Simulation summary

| formula | symmetry | case | theory | remark | result | experiment |
|---|---|---|---|---|---|---|
| HfZrO4 | P21 | Ga on Zr's site, an ordered alloy | HSE06 | the host's gap may be too narrow; not checked against measurements | (1-/1+) CTL above the VBM 1.22 eV; (1-/1+) CTL below the CBM 4.53 eV | - |
| 2H-WSe2 (monolayer, free-standing), defect: V_W | - | - | dielectric-dependent range-separated hybrid r2SCAN | such values missed their lab check | (0/1+) CTL above the VBM 0.37 eV; (0/1+) CTL below the CBM 2.20 eV; defect level ε(+1/0) with respect to the vacuum level -5.39 eV; (1-/0) CTL above the VBM 1.38 eV; (1-/0) CTL below the CBM 1.20 eV; defect level ε(0/-1) with respect to the vacuum level -4.39 eV | - |
| C | Fd-3m, no. 227 | point defect Cd_C | G0W0@r2SCAN + r2SCAN relaxation energies | not converged with the cell's size; the host's gap may be too narrow; not checked against measurements | (2-/1-) CTL above the VBM 3.82 eV | - |
| beta-Si3N4 | P63/m, no. 176 | point defect Sb_N, at the N site with 3 Si neighbors (average distance 1.74 Å), spin moment 1 μB in the -3 charge state and 0 μB in the -4 charge state | HSE06 | it has rearranged away from the named sites; one charge is never the lowest (negative U); an unsure charge correction | (4-/3-) CTL above the VBM 5.05 eV; (4-/3-) CTL below the CBM 0.72 eV | - |
| substitutional defect Pt_Mo in an unsupported 2H-MoTe2 sheet one monolayer thick | - | - | HSE06 | such values missed their lab check | (1+/2+) CTL above the VBM -0.22 eV; (1+/2+) CTL below the CBM 1.79 eV; defect level ε(+2/+1) with respect to the vacuum level -5.44 eV; (0/1+) CTL above the VBM 0.29 eV; (0/1+) CTL below the CBM 1.28 eV; defect level ε(+1/0) with respect to the vacuum level -4.93 eV | - |
| wurtzite BeO | P63mc | vacancy of Be next to a vacancy of O, in its lowest form at each charge | r2SCAN | not checked against measurements | (1-/0) CTL above the VBM 4.59 eV; pressure derivative of the (0/-1) level position above the valence-band maximum -14 meV/GPa; rate of change with pressure of EC − ET for the (0/-1) level 64 meV/GPa | - |
| extra gallium atom in amorphous hydrogenated silicon carbide (a-SiC:H) with H content of 42% | - | averaged over the lowest-energy site in each cell | DD-PBE0 on r2SCAN geometries | not checked against measurements; the glass is a bond-switching model | (0/1+) CTL above the VBM 2.04 eV | - |
| carbon interstitial embedded in the layer of an unsupported 2H-MoSe2 monolayer | - | - | r2SCAN+rVV10 | such values missed their lab check | (1+/2+) CTL above the VBM -0.51 eV; (1+/2+) CTL below the CBM 2.08 eV; defect level ε(+2/+1) with respect to the vacuum level -6.09 eV | - |
| wurtzite GaN | P63mc | interstitial Mg | DD-RSH-CAM + a hydrogenic model with r2SCAN's band mass | a lower state may be missing; this method missed its lab check | (1+/2+) CTL above the VBM 3.52 eV; (1+/2+) CTL below the CBM 0.11 eV; (0/1+) CTL above the VBM 3.61 eV; (0/1+) CTL below the CBM 0.03 eV | - |
| wurtzite ZnO | - | V_Zn–V_O, most favourable atomic arrangement for each defect charge | DD-r2SCAN | not checked against measurements | (0/1+) CTL above the VBM 0.96 eV; pressure derivative of the (+1/0) level position above the valence-band maximum -18 meV/GPa; rate of change with pressure of EC − ET for the (+1/0) level 34 meV/GPa | - |
| substitutional defect Sb_S in an unsupported 2H-MoS2 sheet one monolayer thick | - | - | r2SCAN+rVV10+SOC | such values missed their lab check | (0/1+) CTL above the VBM -0.22 eV; (0/1+) CTL below the CBM 1.95 eV; defect level ε(+1/0) with respect to the vacuum level -6.34 eV; (1-/0) CTL above the VBM 0.72 eV; (1-/0) CTL below the CBM 1.01 eV; defect level ε(0/-1) with respect to the vacuum level -5.41 eV | - |
| corundum-type Ga2O3 | - | point defect Si_O | HSE06 | a charge may not be stable; the host's gap may be too narrow | (2-/0) CTL above the VBM 4.63 eV; (2-/0) CTL below the CBM 0.01 eV | - |
| B-Nb2O5 | - | point defect P_O, 4e Wyckoff site, 2 Nb neighbours, mean distance 1.93 Å | HSE06 | a charge may not be stable; the host's gap is unsure; not checked against measurements | (1-/4+) CTL above the VBM 3.43 eV; (1-/4+) CTL below the CBM 0.74 eV | - |
| 4H-SiC | - | point defect Rh_i, total magnetic moment 0 μB for q = +3 and 1 μB for q = +2 | DD-r2SCAN | - | (2+/3+) CTL above the VBM 0.71 eV; (2+/3+) CTL below the CBM 2.79 eV | - |
| α-quartz SiO2 | P3221 | Fe on Si's site, in its lowest form at each charge | HSEsol | not checked against measurements | (0/1+) CTL above the VBM 0.56 eV; pressure derivative of the (+1/0) level position above the valence-band maximum 76 meV/GPa; rate of change with pressure of EC − ET for the (+1/0) level 28 meV/GPa | - |
| Ti_Se defect in a free-standing 1T-PtSe2 monolayer | - | - | r2SCAN+rVV10+SOC | the same atoms are lower as another defect; such values missed their lab check | (1-/0) CTL above the VBM 1.20 eV; (1-/0) CTL below the CBM 0.20 eV; defect level ε(0/-1) with respect to the vacuum level -4.55 eV | - |
| GaAl7N8 | Cm | Na on Al's site, an ordered alloy, on the 2a site with 4 N neighbours at a mean 1.90 Å | r2SCAN with HSE06 band edges + a polaron self-interaction correction | a lower state may be missing; the host's gap may be too narrow | (2-/1-) CTL above the VBM 2.25 eV; (2-/1-) CTL below the CBM 2.98 eV | - |
| one additional In atom in an sp²-bonded amorphous BN network | - | averaged over the lowest-energy site in each cell | PBEsol on r2SCAN geometries | not checked against measurements; the glass is a bond-switching model; charge or spin leaves the guest in some cells; an electronic state is unsure; inside a band | (2+/3+) CTL above the VBM -1.13 eV | - |
| extra indium atom in amorphous hydrogenated silicon carbide (a-SiC:H) with H content of 42% | - | averaged over the lowest-energy site in each cell | HSE06 on r2SCAN geometries | not checked against measurements; the glass is a bond-switching model | (0/1+) CTL above the VBM 1.99 eV | - |
| Cu2O | Pn-3m | H on O's site | G0W0@r2SCAN + r2SCAN relaxation energies | spin-orbit coupling matters here, and is left out; the carriers probably lie mostly on the host's atoms; not converged with the cell's size; not checked against measurements | (0/1+) CTL above the VBM 0.88 eV | - |
| F_S defect in a free-standing 1T-ZrS2 monolayer | - | - | dielectric-dependent range-separated hybrid r2SCAN | a shallow level, mostly set by the cell's size; depends on the cell's size; such values missed their lab check | (0/1+) CTL above the VBM 2.24 eV; (0/1+) CTL below the CBM 0.62 eV; defect level ε(+1/0) with respect to the vacuum level -5.27 eV | - |
| B-Ta2O5 | - | point defect Si_O, 4e Wyckoff site, 2 Ta neighbours, mean distance 1.91 Å | HSE06 | not converged with the cell's size; a charge may not be stable; the host's gap is unsure | (2-/1+) CTL above the VBM 4.48 eV; (2-/1+) CTL below the CBM 0.28 eV | - |
| zincblende CdS | - | point defect Cu_i | DD-RSH-CAM | a lower state may be missing; less sure for a partly filled d or f shell; this method missed its lab check | (1+/2+) CTL above the VBM 0.52 eV; (1+/2+) CTL below the CBM 2.16 eV | - |
| ZrO2 | Pca21, no. 29 | point defect Ru_Zr | HSE06 | less sure for a partly filled d or f shell; the host's gap may be too narrow | (2-/1-) CTL above the VBM 3.82 eV; (2-/1-) CTL below the CBM 1.71 eV; (4-/2-) CTL above the VBM 4.52 eV; (4-/2-) CTL below the CBM 1.01 eV | - |
| a-In-Ga-Zn-O (In:Ga:Zn = 3:1:1) containing an O_i defect | - | site relaxing to a peroxide at q = 0, with O–Zn = 1.97 Å and O–Ga = 2.04 Å on one O, O–In = 2.09 and 2.19 Å on the other | r2SCAN | a learned potential made the glass; not checked against measurements, and a related check on crystals missed; one site in one model | (2-/0) CTL above the VBM 0.85 eV | - |
| Al_i in amorphous LaAlO3 | - | averaged over the lowest-energy site in each cell | PBEsol on r2SCAN geometries | not checked against measurements; a learned potential made the glass; a charge between them is left out, as it didn't stay on the guest | (1+/3+) CTL above the VBM 3.08 eV | - |
| an adatom of H on free-standing monolayer h-BN | - | - | r2SCAN+rVV10 | such values missed their lab check | (0/1+) CTL above the VBM 1.97 eV; defect level ε(+1/0) with respect to the vacuum level -4.07 eV; (1-/0) CTL above the VBM 2.38 eV; defect level ε(0/-1) with respect to the vacuum level -3.66 eV | - |
| cubic AlP | - | point defect Cl_i | G0W0@r2SCAN + r2SCAN relaxation energies | a lower state may be missing; not converged with the cell's size; not checked against measurements | (1-/1+) CTL above the VBM 1.65 eV | - |
| diamond cubic Si | Fd-3m, no. 227 | point defect Rh_Si, most favourable atomic arrangement for each defect charge | r2SCAN | - | (0/1+) CTL above the VBM 0.44 eV; pressure derivative of the (+1/0) level position above the valence-band maximum -3 meV/GPa; rate of change with pressure of EC − ET for the (+1/0) level -14 meV/GPa | Si (Fd-3m): defect level below the conduction band 0.57 eV (for Rh, donor, substitutional) |
| hafnon (HfSiO4) | - | point defect Cl_i | HSE06 | a lower state may be missing; the guest may have taken a host atom's site; the host's gap may be too narrow; this method missed its lab check | (3-/1-) CTL above the VBM 5.98 eV; (3-/1-) CTL below the CBM 1.24 eV | - |
| N on O's site in amorphous Ga-Zn oxide (Ga:Zn = 1:5) | - | at an O site originally bonded to Ga at 1.87 Å, Zn at 2.02 Å, Zn at 2.03 Å, Zn at 2.12 Å | r2SCAN | a learned potential made the glass; not checked against measurements, and a related check on crystals missed; one site in one model | (1-/1+) CTL above the VBM 0.35 eV | - |
| rutile (TiO2) | - | point defect Pd_i | HSE06 | a lower state may be missing; less sure for a partly filled d or f shell; a charge may not be stable; the host's gap is unsure; this method missed its lab check | (3+/4+) CTL above the VBM 1.91 eV; (3+/4+) CTL below the CBM 1.49 eV; (2+/3+) CTL above the VBM 2.01 eV; (2+/3+) CTL below the CBM 1.40 eV; (1+/2+) CTL above the VBM 2.82 eV; (1+/2+) CTL below the CBM 0.58 eV | - |